Calculated properties

| formula | symmetry | system | theory | remark | ΔE_sub [eV] |
|---|---|---|---|---|---|
| TaNbWP3 | P3m1 | Pb substituting for Ta, 1 in 4 | optB86b-vdW | doubtful: it includes the strain energy of another functional's geometry | 5.71 |
| NbWS4 | P-6m2 | Br substituting for S (next to 3 W), 1 in 16 | optB88-vdW | doubtful: it includes the strain energy of another functional's geometry | 1.26 |
| 2H-WSSe | - | point defect Sb_{Se}, on 1 of 8 sublattice sites | LDA | doubtful: it includes the strain energy of another functional's geometry | 2.18 |
| HfVS4 | P-3m1, no. 164 | point defect Nb_{V}, on 1 of 4 sublattice sites | LDA | doubtful: it includes the strain energy of another functional's geometry | -0.80 |